alpha-phosphorus(V) nitride (space group C2/c), As-on-P substitution (site 2 of 2), 8.33% As substitution / optB88-vdW / theoretical widest gap near the Fermi level 3.541 eV / theoretical gap between filled and empty levels 3.541 eV; vs lab value: P3N5 (amorphous): optical gap = 5.1 eV (film, approximate value)
MgSeO3 (space group Pnma), S substituting for O (site 2 of 2), 1 in 24 / DFT (r2SCAN) / theoretical widest gap near the Fermi level 3.933 eV / theoretical gap between filled and empty levels 3.933 eV